We ran r2SCAN meta-GGA on the yttrium hafnium zirconium arsenide Y2HfZrAs4 (space group P2/m, No. 10) and found that its interband part of Im ε(ω) at a photon energy of 3 eV is 10 and its interband part of Im ε(ω) at a photon energy of 5 eV is 12.

We ran r2SCAN meta-GGA on CuLa2N2F2 (space group I4/mmm, No. 139) and found that its interband part of Im ε(ω) at a photon energy of 3 eV is 1.5 and its interband part of Im ε(ω) at a photon energy of 5 eV is 2.9.

We ran r2SCAN meta-GGA on the niobium cobalt boride NbCoB4 (space group P6/mmm, No. 191) and found that its interband part of Im ε(ω) at a photon energy of 3 eV is 16 and its interband part of Im ε(ω) at a photon energy of 5 eV is 8.4.

We ran r2SCAN+rVV10 on the barium phosphide Ba5P9 (space group Fdd2, No. 43) and found that its interband part of Im ε(ω) at a photon energy of 3 eV is 7.2 and its interband part of Im ε(ω) at a photon energy of 5 eV is 9.1.

When the bismuth antimonide BiSb (space group Pmma, No. 51) is calculated with r2SCAN+rVV10, the interband part of Im ε(ω) at a photon energy of 3 eV is 11 and the interband part of Im ε(ω) at a photon energy of 5 eV is 4.1.

When ScZr2Pd9 (space group P4/mmm) is calculated with r2SCAN meta-GGA, the interband part of Im ε(ω) at a photon energy of 3 eV is 18 and the interband part of Im ε(ω) at a photon energy of 5 eV is 8.1.

When the holmium ruthenium boride HoRuB2 (space group Pnma, No. 62) is calculated with r2SCAN meta-GGA, the interband part of Im ε(ω) at a photon energy of 3 eV is 14 and the interband part of Im ε(ω) at a photon energy of 5 eV is 10.

When InGaRhS4 (space group Imma) is calculated with r2SCAN meta-GGA, the interband part of Im ε(ω) at a photon energy of 3 eV is 6.1 and the interband part of Im ε(ω) at a photon energy of 5 eV is 8.4.

When the zinc indium arsenide Zn4InAs3 (space group R-3m, No. 166) is calculated with r2SCAN meta-GGA, the interband part of Im ε(ω) at a photon energy of 3 eV is 29 and the interband part of Im ε(ω) at a photon energy of 5 eV is 9.8.

When CuBi2 intermetallic (space group C2/m, No. 12) is calculated with r2SCAN+rVV10, the interband part of Im ε(ω) at a photon energy of 3 eV is 14 and the interband part of Im ε(ω) at a photon energy of 5 eV is 6.1.

We ran r2SCAN meta-GGA on In2AuAgPd2Zr2 (space group P-4m2, No. 115) and found that its interband part of Im ε(ω) at a photon energy of 3 eV is 13 and its interband part of Im ε(ω) at a photon energy of 5 eV is 12.

We ran r2SCAN meta-GGA on the titanium gallium nitride Ti3Ga2N (space group P4132, No. 213) and found that its interband part of Im ε(ω) at a photon energy of 3 eV is 14 and its interband part of Im ε(ω) at a photon energy of 5 eV is 13.

We ran r2SCAN meta-GGA on CuAuAl intermetallic (space group Ama2, No. 40) and found that its interband part of Im ε(ω) at a photon energy of 0.5 eV is 20, its interband part of Im ε(ω) at a photon energy of 0.75 eV is 20, its interband part of Im ε(ω) at a photon energy of 1 eV is 21, its interband part of Im ε(ω) at a photon energy of 1.25 eV is 22, its interband part of Im ε(ω) at a photon energy of 1.5 eV is 16 and its interband part of Im ε(ω) at a photon energy of 2 eV is 15.

We ran r2SCAN meta-GGA on LiPt7 (space group Fm-3m) and found that its interband part of Im ε(ω) at a photon energy of 3 eV is 9.6 and its interband part of Im ε(ω) at a photon energy of 5 eV is 4.6.

When Mg3PdSn intermetallic (space group Pmma, No. 51) is calculated with r2SCAN meta-GGA, the interband part of Im ε(ω) at a photon energy of 3 eV is 10 and the interband part of Im ε(ω) at a photon energy of 5 eV is 3.0.

We ran r2SCAN meta-GGA on Mg4AgAu3 (space group R-3m) and found that its interband part of Im ε(ω) at a photon energy of 3 eV is 2.8 and its interband part of Im ε(ω) at a photon energy of 5 eV is 2.9.

We ran r2SCAN meta-GGA on the tungsten nickel phosphide WNiP8 (space group P-31c, No. 163) and found that its interband part of Im ε(ω) at a photon energy of 3 eV is 18 and its interband part of Im ε(ω) at a photon energy of 5 eV is 17.

When EuMn4Al8 (space group I4/mmm) is calculated with r2SCAN meta-GGA, the interband part of Im ε(ω) at a photon energy of 0.5 eV is 67, the interband part of Im ε(ω) at a photon energy of 0.75 eV is 49, the interband part of Im ε(ω) at a photon energy of 1 eV is 43, the interband part of Im ε(ω) at a photon energy of 1.25 eV is 33, the interband part of Im ε(ω) at a photon energy of 1.5 eV is 20 and the interband part of Im ε(ω) at a photon energy of 2 eV is 15.

When Y6IrCu5 (space group Cmmm) is calculated with r2SCAN meta-GGA, the interband part of Im ε(ω) at a photon energy of 3 eV is 7.7 and the interband part of Im ε(ω) at a photon energy of 5 eV is 10.

We ran r2SCAN meta-GGA on the hafnium silicide HfSi2 (space group P6222, No. 180) and found that its interband part of Im ε(ω) at a photon energy of 0.5 eV is 43, its interband part of Im ε(ω) at a photon energy of 0.75 eV is 29, its interband part of Im ε(ω) at a photon energy of 1 eV is 22, its interband part of Im ε(ω) at a photon energy of 1.25 eV is 20, its interband part of Im ε(ω) at a photon energy of 1.5 eV is 21 and its interband part of Im ε(ω) at a photon energy of 2 eV is 21.

When Sr3Mg4In2 (space group C2/m) is calculated with r2SCAN meta-GGA, the interband part of Im ε(ω) at a photon energy of 0.5 eV is 62, the interband part of Im ε(ω) at a photon energy of 0.75 eV is 64, the interband part of Im ε(ω) at a photon energy of 1 eV is 44, the interband part of Im ε(ω) at a photon energy of 1.25 eV is 26, the interband part of Im ε(ω) at a photon energy of 1.5 eV is 20 and the interband part of Im ε(ω) at a photon energy of 2 eV is 9.1.

When Sc2AgZn6 intermetallic (space group P6/mmm, No. 191) is calculated with r2SCAN meta-GGA, the interband part of Im ε(ω) at a photon energy of 0.5 eV is 47, the interband part of Im ε(ω) at a photon energy of 0.75 eV is 84, the interband part of Im ε(ω) at a photon energy of 1 eV is 46, the interband part of Im ε(ω) at a photon energy of 1.25 eV is 25, the interband part of Im ε(ω) at a photon energy of 1.5 eV is 21 and the interband part of Im ε(ω) at a photon energy of 2 eV is 16.

We ran r2SCAN meta-GGA on SrLa3Pd8 intermetallic (space group P3m1, No. 156) and found that its interband part of Im ε(ω) at a photon energy of 0.5 eV is 64, its interband part of Im ε(ω) at a photon energy of 0.75 eV is 42, its interband part of Im ε(ω) at a photon energy of 1 eV is 31, its interband part of Im ε(ω) at a photon energy of 1.25 eV is 31, its interband part of Im ε(ω) at a photon energy of 1.5 eV is 27 and its interband part of Im ε(ω) at a photon energy of 2 eV is 21.

When Sr2Au3Zn4Ga intermetallic (space group P-4m2, No. 115) is calculated with r2SCAN meta-GGA, the interband part of Im ε(ω) at a photon energy of 3 eV is 5.0 and the interband part of Im ε(ω) at a photon energy of 5 eV is 5.8.

We ran r2SCAN meta-GGA on Y2Rh2Zn3 (space group C2/m) and found that its interband part of Im ε(ω) at a photon energy of 3 eV is 12 and its interband part of Im ε(ω) at a photon energy of 5 eV is 6.3.

We ran r2SCAN meta-GGA on La2GaAl3 (space group Pmm2) and found that its interband part of Im ε(ω) at a photon energy of 3 eV is 13 and its interband part of Im ε(ω) at a photon energy of 5 eV is 9.6.

We ran r2SCAN meta-GGA on CaFe2Al9 intermetallic (space group P6/mmm, No. 191) and found that its interband part of Im ε(ω) at a photon energy of 0.5 eV is 18, its interband part of Im ε(ω) at a photon energy of 0.75 eV is 28, its interband part of Im ε(ω) at a photon energy of 1 eV is 29, its interband part of Im ε(ω) at a photon energy of 1.25 eV is 29, its interband part of Im ε(ω) at a photon energy of 1.5 eV is 19 and its interband part of Im ε(ω) at a photon energy of 2 eV is 35.

When Ca4CuIn intermetallic (space group C2/c, No. 15) is calculated with r2SCAN meta-GGA, the interband part of Im ε(ω) at a photon energy of 3 eV is 3.2 and the interband part of Im ε(ω) at a photon energy of 5 eV is 3.4.

When Nb2Pd4Pt intermetallic (space group C2/m, No. 12) is calculated with r2SCAN meta-GGA, the interband part of Im ε(ω) at a photon energy of 3 eV is 31 and the interband part of Im ε(ω) at a photon energy of 5 eV is 9.1.

We ran r2SCAN meta-GGA on the chromium platinum antimonide CrPt5Sb (space group P4/mmm, No. 123) and found that its interband part of Im ε(ω) at a photon energy of 3 eV is 15 and its interband part of Im ε(ω) at a photon energy of 5 eV is 7.2.

We ran r2SCAN meta-GGA on Ba2PtAuAl4 (space group Amm2) and found that its interband part of Im ε(ω) at a photon energy of 0.5 eV is 48, its interband part of Im ε(ω) at a photon energy of 0.75 eV is 39, its interband part of Im ε(ω) at a photon energy of 1 eV is 26, its interband part of Im ε(ω) at a photon energy of 1.25 eV is 19, its interband part of Im ε(ω) at a photon energy of 1.5 eV is 16 and its interband part of Im ε(ω) at a photon energy of 2 eV is 11.

When NiPt3 intermetallic (space group Pmmm, No. 47) is calculated with r2SCAN meta-GGA, the interband part of Im ε(ω) at a photon energy of 0.5 eV is 93, the interband part of Im ε(ω) at a photon energy of 0.75 eV is 60, the interband part of Im ε(ω) at a photon energy of 1 eV is 46, the interband part of Im ε(ω) at a photon energy of 1.25 eV is 40, the interband part of Im ε(ω) at a photon energy of 1.5 eV is 32 and the interband part of Im ε(ω) at a photon energy of 2 eV is 25.